Simulation summary

Q: What does HSE06 give for an Au_Si center in 4H-silicon carbide (4H polytype, charge -1, spin 1, on the hexagonal site of Si, about Cs symmetry) (remark: the ground state is unsure)?
A: The total spin population on the Au atoms is 0.45 electrons, the total spin population on the C atoms is 1.37 electrons and the total spin population on the Si atoms is 0.18 electrons.

Task: estimate the transition-state theory with Eckart tunneling on PW6B95-D3(BJ)//ωB97X-D3(BJ) result for the gas-phase ligand exchange Ti(N(CH3)2)4 + Al(CH3)2Cl → Ti(N(CH3)2)3Cl + Al(N(CH3)2)(CH3)2 (remark: not checked against measurements; a lower saddle may exist; overstated, as the saddle lies below the reactants).
Answer: log₁₀ of the second-order rate constant (cm³ molecule⁻¹ s⁻¹) in the infinite-pressure limit at 100 °C -9.6, log₁₀ of the second-order rate constant (cm³ molecule⁻¹ s⁻¹) in the infinite-pressure limit at 200 °C -9.6, log₁₀ of the second-order rate constant (cm³ molecule⁻¹ s⁻¹) in the infinite-pressure limit at 300 °C -10.2 and log₁₀ of the second-order rate constant (cm³ molecule⁻¹ s⁻¹) in the infinite-pressure limit at 400 °C -11.0

Task: estimate the BEEF-vdW on rescaled rev-vdW-DF2 geometries result for the S_Si defect 0.7 Å beneath the Si/Ti-terminated (210) surface of TiSi (axes b < c < a) (remark: the same calculation in rev-vdW-DF2 missed its lab check on pure metals).
Answer: E_f(S_Si) referenced to H2S(g) − H2(g) and solid Si -0.36 eV and energy of the impurity at this site relative to the same kind of site 5.0 Å deep (negative means more stable here) -0.75 eV

Task: estimate the LAK ΔSCF on r2SCAN geometries result for an O atom (neighbours In at 2.08 Å (which has 4 O), In at 2.19 Å (5 O), In at 2.22 Å (5 O); 2.12 Å from the defect) at an O vacancy with one H 4.0 Å away (charge -1; as H on metal; the missing O was bonded to 4 In; the metals nearest to the vacant site are In at 1.7 Å, In at 1.9 Å, In at 2.0 Å, Zn at 3.7 Å and Ga at 3.8 Å) in amorphous In-Ga-Zn oxide (In:Ga:Zn = 4:1:1) (remark: not checked against measurements; a learned potential made the glass; metals trap two of the electrons, and in HSE06 such forms are almost never as stable as charge +1; without the cell's charged background, about 0.2 eV higher per unit of positive charge).
Answer: O 1s binding energy relative to the average for oxygen in the defect-free film -0.86 eV

Task: estimate the HSE06 result for C on O's site in monoclinic ZrO2 (space group P21/c) (on the O site with 4 Zr neighbours at a mean 2.21 Å, net spin 1 μB at charge +1 and 0 μB at charge 0, in a metastable form at charge +1) (remark: one charge is never the lowest (negative U); such energies were too low in their lab check).
Answer: vertical emission energy for radiative electron capture at charge state +1 1.26 eV and vertical optical ionization energy, electron to the conduction band, initial charge state 0 3.60 eV

Q: What does B3LYP-D4/C-PCM with no outer waters give for [TeF4(OH)]⁻ in aqueous solution (distorted square pyramidal, singlet)?
A: The r(O–H) for the most positive H is 0.975 Å, the zero point energy EZP is 51.6 kJ/mol and the CN of Te is 5.

Task: estimate the HSE06 on r2SCAN geometries result for a Zn atom (bonded to 4 O at 1.93 to 2.02 Å) in a-GaZnO (Ga:Zn = 1:2) (defect-free, quenched sample 3) (remark: such values missed their lab check; a learned potential made the glass).
Answer: C_Q(⁶⁷Zn) 25.1 MHz

Q: What does r2SCAN+rVV10 give for the band of the Si-Cl stretch of Cl bonded to Si (one mode per cell) at the reacting site before the step Cl* + H* → HCl(g) (at the two atoms of one dimer (Si-Cl and Si-H)) on otherwise clean Si0.75Ge0.25(001)-2×1 (2.4 nm² cell)?
A: The harmonic normal-mode frequency is 521 cm^-1 and the harmonic frequency with H replaced by D is 533 cm^-1.

Task: estimate the r2SCAN result for Y:Hf0.5Zr0.5O2 in the antipolar Pbca phase, 12.5 cation% Y, with compensating V_O on 3.12% of O sites (clamped to the polar phase's (111) plane at +2% biaxial strain, in its own lowest orientation, one quasi-random Hf14Zr14Y4O62 cell) (remark: not checked against measurements).
Answer: shortest lattice parameter of the pseudocubic cell 5.123 Å, intermediate-length cell edge in the pseudocubic setting 5.180 Å and length of the longest pseudocubic cell edge 5.285 Å

Task: estimate the r2SCAN+rVV10 result for single-layer α-In2Se3-structured Ga2S2Se with atomic planes S/Ga/Se/Ga/S from the bottom up (in a form with both metals fourfold, on the polar form's lattice) (remark: not checked against measurements).
Answer: total energy minus that of the polar structure 68.34 meV per 5-atom cell

Task: estimate the LAK on r2SCAN geometries result for an O atom (of a hydroxyl; neighbours Ga at 1.90 Å (which has 4 O), Zn at 2.11 Å (5 O), Zn at 2.14 Å (5 O); H at 1.000 Å; 1.0 Å from the defect) at interstitial H (charge +1; as a hydroxyl; nearest metals Ga at 2.3 Å, Zn at 2.4 Å, Ga at 2.5 Å, Ga at 2.5 Å and Zn at 2.6 Å) in a-GaZnO (Ga:Zn = 2:1) (remark: such values missed their lab check; a learned potential made the glass; the sign means little, as η is near 1).
Answer: ¹⁷O C_Q 4.57 MHz and electric field gradient asymmetry parameter 0.97

Task: estimate the G0W0@ωB97X-D3(BJ)//ωB97X-D3(BJ) result for gaseous SnMe2(NH2) (name: amidodimethyltin) (remark: not checked against measurements).
Answer: binding energy of occupied level 13, counted from the highest, with levels of like energy grouped 22.1 eV and binding energy of occupied level 14, counted from the highest, with levels of like energy grouped 25.7 eV

Q: What does HSE06 on r2SCAN geometries give for InAlP2 (P-4m2) doped with cadmium to 6.8×10²⁰ cm⁻³ (6.25% of the aluminum sites) (ordered alloy, periodic array of neutral dopants, at the undoped r2SCAN lattice, no spin-orbit coupling) (remark: not checked against measurements)?
A: The M_rms·V_cell for dopant scattering of holes (q = 0.55 Å⁻¹, states 0.19 eV from Ev) is 71 eV Å³.

Task: estimate the r2SCAN result for defect complex V_O + 2 H near the heterointerface of an amorphous HfO2 film on amorphous SiO2 (1.2 Å into the amorphous HfO2 from interface 1) (remark: one site in one model; a nearby site is lower; a lower state of another sort isn't counted; a lower structure may be missing; not checked against measurements).
Answer: passivation reaction energy referenced to H2 molecules, with the Fermi level at mid-gap of amorphous HfO2 (negative = exothermic) -0.47 eV

Q: What does transition-state theory on RPBE with r2SCAN+rVV10's prefactor give for a Ni adatom on Au(111) (remark: the same calculation in r2SCAN+rVV10 missed its lab check on barriers; only a scale, as the barrier is under 3 kT)?
A: The single-path hopping rate in the most favourable direction at 250 °C is 2.7e+11 s⁻¹ and the single-path hopping rate in the most favourable direction at 400 °C is 4.7e+11 s⁻¹.

Task: estimate the PBEsol + Landauer transport result for the [1-10]-axis Σ11 (113) symmetric tilt CSL boundary with nickel solute atoms in body-centred cubic molybdenum (substituting for Mo, 3.04 solute atoms per nm²) (remark: the same calculation in r2SCAN missed its lab check on pure metals' clean boundaries; may not be converged).
Answer: ΔRA relative to the clean boundary 0.164 fΩ m², areal resistance 0.981 fΩ m², R̄ 55.3 % and Landauer conductance per unit cross-sectional area 0.5631 ×10¹⁵ S/m²

Task: estimate the r2SCAN+rVV10//rev-vdW-DF2 result for C2H2* on Al/Co-terminated CoAl(110) precovered with 4.4 AlCl/nm² (0.91 nm² cell) (remark: the same calculation in rev-vdW-DF2 missed its lab check on clean surfaces; the slab's lower magnetic state isn't used).
Answer: adsorbate binding energy (negative = attractive) -3.54 eV and change in adsorbate binding energy from the clean surface (positive = weakened, negative = strengthened) -0.06 eV

Q: What does r2SCAN+rVV10 on rescaled PBEsol geometries give for atomic carbon adsorbed on the (110) surface of cubic ruthenium aluminide (RuAl) (space group No. 221) (unreconstructed, with the step along [1-11], on the vicinal (5 4 -1) surface with terraces 10.9 Å wide, one C per 10.3 Å of step, with C at the step, bonded to 1 Ru of the step's edge, 1 Ru of the terrace, 1 Ru of the step's foot and 1 Al of the step's foot) (remark: not checked against measurements; run without spin, though a magnetic state may lie lower)?
A: The E − E(most stable terrace site) is -0.62 eV.

Task: estimate the r2SCAN+rVV10 result for the band of the antisymmetric C-H stretch of CH3 bonded to C (2 modes per cell) at the reacting site after the step Si-H* + Ru(EtCp)(dmpd) → Si-Ru(EtCp)* + Hdmpd (dmpd = 2,4-dimethylpentadienyl) on (2×1)-reconstructed Si(100) surface with each dimer atom capped by a single H (1.2 nm² cell) (remark: not checked against measurements; the product may have lower forms).
Answer: IR intensity per cell from the dynamic dipole normal to the surface 5.1 km/mol

Q: What does r2SCAN give for cadmium diffusing by the vacancy mechanism in cubic tantalum metal (Ta) (space group No. 229) (on Ta's site, paired with a vacancy of Ta)?
A: The Bader charge on Cd at the saddle point is -0.80 e, the m_Cd at the TS is 0 μ_B, the relaxation volume ΔV_rel at the transition state is -5.8 Å³ and the d_min(Cd-Ta) at the TS is 2.87 Å.

Q: What does r2SCAN-D4/SMD//B3LYP-D4 give for the Ge–H oxidation reaction between the germanium model cluster GeH(GeH3)(OH)-H and H2O2 in water (3 further explicit waters, etchant at 1 mol/L, multistep oxidation) (remark: this method missed its lab check)?
A: The Gibbs free energy of association of the separated reactants into the reactant complex at 25 °C is 17.1 kJ/mol, the ΔG(separated reactants → TS1) for Ge-O formation with 2 H transfers at 25 °C is 74.9 kJ/mol, the G(adduct intermediate) − G(separated reactants) at 25 °C is 74.0 kJ/mol, the ΔG‡ of TS2 measured from the separated reactants at 25 °C (H–O formation with Ge–H and O–O scission) is 115.2 kJ/mol and the relative Gibbs energy of the post-reaction complex (25 °C, separated reactants as zero) is -366.7 kJ/mol.

Task: estimate the r2SCAN on r2SCAN+rVV10 geometries result for the reaction Si-O + CH3OH → Si-OCH3 + H-O of one molecule with one Si-O bond in phosphosilicate glass (PSG) with P:Si = 1:8 (Si32P4O74 model) (at one 1.61 Å bond picked as typical, with the attacked Si bonded to 4 O, and the leaving O to 2 Si at an angle of 132° to the bond) (remark: not checked against measurements; the glass is a bond-switching model).
Answer: energy of the pre-reaction complex relative to the gas-phase molecule and the bare glass -0.26 eV

Task: estimate the r2SCAN result for an In atom (bonded to 5 O; 3.66 Å from the defect) at an O vacancy with one H 3.7 Å away (charge -1; as H on metal; the missing O was bonded to 3 In; the metals nearest to the vacant site are In at 1.9 Å, In at 2.0 Å, In at 2.4 Å, In at 2.7 Å and Zn at 4.0 Å) in a-InZnO (In:Zn = 5:1) (remark: such values missed their lab check, which had only other elements; a learned potential made the glass; the structure isn't a minimum in HSE06; it may ionize in a larger cell; metals trap two of the electrons, and in HSE06 such forms are almost never as stable as charge +1).
Answer: indium-115 quadrupolar coupling C_Q -219 MHz and electric field gradient asymmetry parameter 0.14

Task: estimate the RPBE//r2SCAN+rVV10 result for the etch step (*N)SiF3 + HF(g) + H2O(g) → *NH + H2O(g) + SiF4(g) (HF breaking the last Si-N back bond, with H2O as the proton's relay; once the site has reacted with 2 HF) on amorphous Si3N4 with 4.3 NH2 and 4.3 NH per nm² (at the Si that starts bonded to F at 1.58, F at 1.58, F at 1.58 and N at 1.67 Å, whose 1.67 Å bond breaks, 1.16 nm² cell) (remark: not checked against measurements; its edge-sharing tetrahedra may be unusually reactive; one patch of a glass that a learned potential made; one site of one small amorphous model; the surface is metastable, as it has a lower form).
Answer: ΔE (separated reactants → separated products) -0.52 eV, energy of reaction from infinitely separated reactants to surface-bound products prior to desorption -0.47 eV and product desorption energy (total for both gas molecules) -0.05 eV

Q: What does HSE06 on r2SCAN+rVV10 geometries give for polar orthorhombic ZrO2 (space group 29) with cation-site La at 6.25% and compensating O vacancies on 1.56% of the O sublattice (clamped to the polar phase's (001) plane at +1% biaxial strain, in its own lowest orientation, one quasi-random Zr30La2O63 cell) (remark: not checked against measurements)?
A: The energy of the highest filled state with respect to the polar Pca2_1 film's, with the anions as the alignment reference is -0.01 eV and the CBO with respect to the polar Pca21 film, aligned at the anions is 0.04 eV.

Q: What does ωB97M-V/SMD//B3LYP-D4 give for the aqueous oxidation of the Si-H bond of Si(SiH3)(CH3)(OH)-H (a cluster model of silicon with carbon) by peracetic acid (3 further explicit waters, etchant at 1 mol/L, multistep oxidation) (remark: this method missed its lab check)?
A: The ΔG(INT1, adduct) at 25 °C relative to separated reactants is 84.7 kJ/mol, the Gibbs free energy of the second intermediate (adduct) relative to the separated reactants at 25 °C is 40.9 kJ/mol and the Gibbs energy of the third transition state relative to the separated reactants (H-O forms, Si-H breaks, O-O breaks and H transfer, 25 °C) is 108.8 kJ/mol.

Task: estimate the r2SCAN result for a N_Al center in wurtzite aluminum nitride (space group No. 186) (charge +3, Cs symmetry).
Answer: mean separation of the defect's nitrogen atom from 3 neighbouring nitrogen atoms 1.371 Å and net integrated spin magnetization 1 μ_B

Q: What does PBEsol give for the band of the O-H stretch of hydrogen-bonded OH bonded to Si (one mode per cell) at the reacting site after the step O-H* + (O)2Hf(NEtMe)2* → (O)3Hf(NEtMe)* + HNEtMe (earlier: Hf(NEtMe)4 binds at O-H and loses NEtMe as HNEtMe, then the grafted group loses NEtMe as HNEtMe to another O-H) on amorphous SiO2 slab bearing 4.1 OH per square nanometer of surface (1.5 nm² cell) (remark: not checked against measurements; one small patch, and a learned potential made the glass; the product may have lower forms; rough, from few k-points)?
A: The IIR per cell (in-plane, x + y) is 1400 km/mol.

Task: estimate the optB88-vdW//rev-vdW-DF2 result for the reaction Co(CH2CHCH2)(CO)3* → Co(CH2CHCH2)(CO)2* + CO* on Co/Si-terminated CoSi(100) precovered with 15.4 H per nm² (1.56 nm² cell) (remark: the same calculation in rev-vdW-DF2 missed its lab check on clean surfaces' barriers; the clean surface's value is doubtful).
Answer: transition-state energy relative to that on the clean surface, both referenced to the gas phase 1.21 eV

Q: What does r2SCAN+rVV10 give for CF2 over Pt(111) partly covered by a (2×2) O adlayer of one-quarter monolayer in fcc threefold hollows (coverage 0.94 per nm², reacted: COF2 (with O from the surface, unbound)) (remark: not checked against measurements; other products may be lower)?
A: The E_ads for reactive adsorption from the gas phase (negative if exothermic) is -3.47 eV.

Task: estimate the HSE06 result for V_O near an interface of ZrO2/SiO2/Si(001) (4.7 Å into the amorphous ZrO2 from interface 3, the second interface of SiO2 with ZrO2, at a site bonded to 3 Zr) (remark: one site in one model).
Answer: total spin moment in charge state 0 0.00 μ_B and minimum zirconium–zirconium separation across the vacancy in the 0 charge state 3.62 Å

Task: estimate the r2SCAN result for a Zn atom (bonded to 4 O; 3.68 Å from the defect) at an O vacancy (charge +2; the missing O was bonded to 1 Ga and 2 Zn; nearest metals Zn at 1.8 Å, Ga at 2.4 Å, Zn at 2.5 Å, Zn at 2.7 Å and Ga at 2.8 Å) in amorphous In-Ga-Zn oxide (In:Ga:Zn = 1:3:6) (remark: not checked against measurements; a learned potential made the glass; includes a lasting rearrangement of the glass; without the cell's charged background, about 0.2 eV higher per unit of positive charge; with the core hole its sign may differ).
Answer: initial-state contribution to the Zn 1s binding energy shift from the average over Zn atoms in the defect-free film 0.37 eV and Zn 1s binding energy shift without final-state effects, relative to the same atom in the absence of the defect 0.48 eV